| formula | system | functional | remark | result |
|---|---|---|---|---|
| near-interface Sn_In plus F in an a-HfO2/a-In2O3 stack | 6.6 Å from interface 1 on the amorphous In2O3 side | TASK | one site in one model; shallow levels aren't counted; the passivant doesn't stay bonded at the defect; includes a wider rearrangement of the stack | stable charge state q at EF = EV (amorphous In2O3) 2 e; charge state of lowest formation energy at the conduction band minimum of amorphous In2O3 0.00 e |
| amorphous InZnO_x (In/Zn = 1/2) | O atom (bonded to 2 In and 2 Zn; 2.92 Å from the defect) (the lower in coupling of 2 such) at an O vacancy (charge +2; the missing O was bonded to 2 In and 2 Zn; nearest metals Zn at 2.3 Å, Zn at 2.3 Å, In at 2.7 Å, In at 3.0 Å and Zn at 3.0 Å) | DFT (r2SCAN) | such values missed their lab check; a learned potential made the glass | C_Q(¹⁷O) -2.89 MHz; ηQ 0.72 |
| AlCl adsorbed on Al-terminated Ni2Al3(10-11) | - | optB88-vdW//rev-vdW-DF2 | the same calculation in rev-vdW-DF2 missed its lab check | ΔE_ads (negative for stable adsorption) -2.19 eV; formation energy with Al(s), HCl(g) and H2(g) as reference states -1.99 eV |
| clean platinum (111) surface | ordered monolayer of the phosphonic acid C18H39O3P (R-PO(OH)2 → RPO3H* + ½ H2, R = octadecyl), molecular coverage 5 nm⁻², 1 per periodic cell | optB88-vdW on rev-vdW-DF2 geometries | not checked against measurements; includes a rearrangement of the surface | ΔE_rxn per molecule (vs uncoated surface + gas, negative if favourable) -2.96 eV |